First-principles data

- cubic ordered Mg0.25Cd0.75S in P-43m, -2.4% biaxial strain in the (001) plane, other dimensions held: DFT (r2SCAN) strain energy per atom 11.80 meV atom⁻¹, mean in-plane stress σ∥ (positive = tensile) -3.362 GPa
- tetragonal ZrTe (zirconium telluride) in P4/nmm, -2.4% biaxial strain in the (001) plane: optB88-vdW (remark: doubtful) strain energy per atom 18.63 meV atom⁻¹
- monoclinic Mg2ZnO3 (magnesium zinc oxide) in Cc, +2.4% biaxial strain in the (001) plane, other dimensions held: DFT (r2SCAN) strain energy per atom 12.90 meV atom⁻¹, mean in-plane stress σ∥ (positive = tensile) 6.943 GPa
- zinc-blende InP in F-43m, +1.6% uniaxial strain along [110]: PET-MAD-S 1.6 (machine-learned potential) strain energy per atom 1.394 meV atom⁻¹, tension-positive uniaxial stress 1.185 GPa
- SnPbGe2Si8 in P1, +2.4% biaxial strain in the (010) plane, other dimensions held: DFT-PBEsol strain energy per atom 14.25 meV atom⁻¹, mean in-plane stress σ∥ (positive = tensile) 3.965 GPa
- CdHgZn2S4 in P-42m, +5.4% shear strain between [110] and [001]: SOGGA strain energy per atom 6.534 meV atom⁻¹, shearing stress 1.781 GPa
- tetragonal AgInSe2, +1.5% biaxial strain in the (110) plane: DFT-PBEsol strain energy per atom 2.898 meV atom⁻¹, mean in-plane stress σ∥ (positive = tensile) 1.136 GPa
- trigonal Hf3Pt2SSe9 in P3m1, +0.5% uniaxial strain along [1-100]: rVV10 strain energy per atom 0.205 meV atom⁻¹, tension-positive uniaxial stress 0.544 GPa
- Sr5Se4Te in Immm, +3.6% uniaxial strain along [001]: optB88-vdW strain energy per atom 7.659 meV atom⁻¹, tension-positive uniaxial stress 2.115 GPa
- orthorhombic ordered Sc0.5Al0.5N in Pmmn, -1.5% uniaxial strain along [100]: DFT (r2SCAN) strain energy per atom 3.598 meV atom⁻¹, tension-positive uniaxial stress -7.659 GPa
- orthorhombic Al2Te5 (aluminum telluride) in Cmc21, -1% biaxial strain in the (001) plane: r2SCAN+D3(BJ) strain energy per atom 1.181 meV atom⁻¹, mean in-plane stress σ∥ (positive = tensile) -0.587 GPa
- BaSrBi10 in C2/m, +2.25% shear strain between [010] and [100]: PET-OMat-S (machine-learned potential) (remark: doubtful: it relaxed to a cell whose proportions differ from the given one's by over 8%) strain energy per atom 0.543 meV atom⁻¹, shearing stress 0.220 GPa
- tetradymite-type Bi2Te2Se in R-3m, +3% uniaxial strain along [1-100]: PET-OMat-S+D3(BJ) (machine-learned potential) strain energy per atom 3.911 meV atom⁻¹, tension-positive uniaxial stress 1.363 GPa
- orthorhombic ZnV2O6 (zinc vanadium oxide) in Amm2, +2% biaxial strain in the (001) plane, other dimensions held: WC strain energy per atom 7.869 meV atom⁻¹, mean in-plane stress σ∥ (positive = tensile) 4.076 GPa
- trigonal Se, +1.6% biaxial strain in the (11-20) plane, other dimensions held: MACE-MPA-0+D3(BJ) (machine-learned potential) strain energy per atom 2.516 meV atom⁻¹, mean in-plane stress σ∥ (positive = tensile) 0.849 GPa
- alpha-PbO2-type GeO2 in Pbcn, +1.8% shear strain between [001] and [010]: LAK strain energy per atom 1.419 meV atom⁻¹, shearing stress 2.570 GPa
- tetragonal SrCuSeF in P4/nmm, +2% uniaxial strain along [110]: DFT-PBEsol strain energy per atom 1.372 meV atom⁻¹, tension-positive uniaxial stress 1.233 GPa
- Ge3Si6C in Cm, -1.5% uniaxial strain along [001]: BEEF-vdW strain energy per atom 2.660 meV atom⁻¹, tension-positive uniaxial stress -2.918 GPa
- anti-Ruddlesden–Popper Ca4Bi2O, +1.5% shear strain between [100] and [001]: DFT-PBEsol strain energy per atom 0.443 meV atom⁻¹, shearing stress 0.367 GPa
- InAl3N4 in P3m1, +3% uniaxial strain along [0001], other dimensions held: PET-MAD-S 1.6 (machine-learned potential) strain energy per atom 11.59 meV atom⁻¹, tension-positive uniaxial stress 10.47 GPa
- TiAlO3 in R-3, +1% biaxial strain in the (0001) plane: MACE-MPA-0 (machine-learned potential) strain energy per atom 2.314 meV atom⁻¹, mean in-plane stress σ∥ (positive = tensile) 3.756 GPa
- α-rhombohedral B, +1.5% uniaxial strain along [11-20]: rMS-RPBEl strain energy per atom 2.028 meV atom⁻¹, tension-positive uniaxial stress 5.941 GPa
- rocksalt GaN in Fm-3m, +4.5% biaxial strain in the (110) plane, other dimensions held: r2SCAN+D4 strain energy per atom 66.23 meV atom⁻¹, mean in-plane stress σ∥ (positive = tensile) 22.86 GPa
- alpha-SnS in Pnma, -1% biaxial strain in the (100) plane: PET-OMAD-S (machine-learned potential) (remark: doubtful: it relaxed to a cell whose proportions differ from the given one's by over 8%) strain energy per atom 1.315 meV atom⁻¹, mean in-plane stress σ∥ (positive = tensile) -0.846 GPa
- BeCd2ZnS4 in R3m, +2.4% uniaxial strain along [11-20], other dimensions held: PET-OMAD-S+D3(BJ) (machine-learned potential) strain energy per atom 3.392 meV atom⁻¹, tension-positive uniaxial stress 2.255 GPa
- tetragonal FeCo2PdN (iron cobalt palladium nitride) in P4/mmm, +3.38% shear strain between [110] and [001]: MACE-MPA-0 (machine-learned potential) strain energy per atom 3.694 meV atom⁻¹, shearing stress 3.201 GPa
- tetragonal CaBeF4 (calcium beryllium fluoride) in I41/a, +3.6% shear strain between [110] and [001]: PET-OMat-S (machine-learned potential) strain energy per atom 1.837 meV atom⁻¹, shearing stress 1.445 GPa
- GeSi3 in P2/m, -1% biaxial strain in the (010) plane: PET-OMat-S (machine-learned potential) strain energy per atom 2.376 meV atom⁻¹, mean in-plane stress σ∥ (positive = tensile) -1.815 GPa
- TaNO in C2/m, +1.2% biaxial strain in the (100) plane: PET-OMAD-S (machine-learned potential) strain energy per atom 4.117 meV atom⁻¹, mean in-plane stress σ∥ (positive = tensile) 4.074 GPa
- L12 TiPt3, +2% uniaxial strain along [111], other dimensions held: EAM (force field) strain energy per atom 5.225 meV atom⁻¹, tension-positive uniaxial stress 5.077 GPa
- cubic BaTe (barium telluride) in Pm-3m, -1.5% biaxial strain in the (001) plane: DFT (r2SCAN) strain energy per atom 5.422 meV atom⁻¹, mean in-plane stress σ∥ (positive = tensile) -1.462 GPa
- trigonal InAl2PAs2 in P3m1, +1% uniaxial strain along [0001]: DFT-PBEsol strain energy per atom 0.866 meV atom⁻¹, tension-positive uniaxial stress 1.186 GPa